Simulation summary

When Ga$_{\mathrm{Pb}}$ in lead zirconium oxide PbZrO$_{3}$ in No. 74 (substitution level 1/8) is calculated with SevenNet-0 (machine-learned potential), the energy of substitution is 0.82 eV.

We ran DFT (r2SCAN) on Sb$_{\mathrm{Te}}$ in AgCuGa$_{2}$Se$_{2}$Te$_{2}$ in No. 5 (substitution level 1/10) and found that its energy of substitution is 1.11 eV.

We ran DFT-PBEsol on Au$_{\mathrm{Mg}}$ in rock-salt MgSe (substitution level 1/16) and found that its energy of substitution is 3.76 eV.

We ran mBEEF on Hf substituting for Y (site 1 of 3) in Y6NiI10 in P-1 (1 in 12) (remark: doubtful: it includes the strain energy of another functional's geometry) and found that its energy of substitution is 2.52 eV.